Computed values

Calculations on TiPtS2Se2 [P2/m] with PBE+D3(BJ) (remark: without LO-TO splitting) yield an ω_max(Γ) of 314 cm^-1.
Calculations on CoPdGeSi [Pm] with PET-OMat-S (machine-learned potential) (remark: without LO-TO splitting) yield an ω_max(Γ) of 368 cm^-1.
Calculations on ordered AlP0.5Sb0.5 [R3m] (biaxially strained by +1% in the (0001) plane) with DFT (PBE) yield a volume per atom of 25.6 Å3/atom.
Calculations on Al3As2Sb [Cm] with LAK yield a calculated Eg (direct) of 1.519 eV.
With DFT (PBE), we obtain for ordered Hf0.5Zr0.5N [P4/mmm] a θD^el of 550.2 K.
With PET-MAD-S 1.6 (machine-learned potential), we obtain for Ba2SnTiO6 [Amm2] (+1% biaxial strain in the (001) plane) a volume per atom of 13.8 Å3/atom.
With DFT (PBEsol), we obtain for C5Si [P-3m1] a compression modulus of 320 GPa.
Calculations on ordered MoSe0.25Te1.75 [P3m1] with rev-vdW-DF2 (remark: doubtful) yield a conduction-band effective mass of 0.83 mₑ.
With DFT (PBEsol), we obtain for Cu2OS [R-3m] a N(E) within ~0.2 eV of EF of 0.522 states/eV per atom and a Fermi velocity averaged over the Fermi surface of 4.804 10⁵ m/s.
Calculations on In2GaAs3 (indium gallium arsenide) [P6_3mc] (biaxially strained by -0.5% in the (0001) plane) with PBEsol+D3(BJ) yield a strain energy of 0.648 meV/atom and an average in-plane stress (tensile positive) of -0.680 GPa.
With GLLB-SC, we obtain for ZrSnGeSi3N8 [R3m] (ε_[0001] = -1.2%, uniaxial) a calculated energy gap of 2.31 eV.
With DFT (PBE), we obtain for CoNi4Si10 (cobalt nickel silicide) [R-3m] a N(E) within ~0.4 eV of EF of 0.245 states/eV per atom.
Calculations on B2 VRu [Pm-3m] with DFT-LDA yield a N(E) within ~0.2 eV of EF of 1.494 states/eV per atom and a Fermi velocity averaged over the Fermi surface of 3.257 10⁵ m/s.
Calculations on In3GaSe4 [I-42m] (-0.5% biaxial strain in the (001) plane) with DFT-LDA yield a strain energy of 0.247 meV/atom and an average in-plane stress (tensile positive) of -0.323 GPa.
Calculations on spinel CdY2Se4 [Fd-3m] (+2.25% shear strain between [110] and [001]) with GLLB-SC yield a conduction-band effective mass of 0.20 mₑ.
With SevenNet-l3i5 (machine-learned potential), we obtain for SnTiC2 (tin titanium carbide) [R-3m] a volume per atom of 11.7 Å3/atom.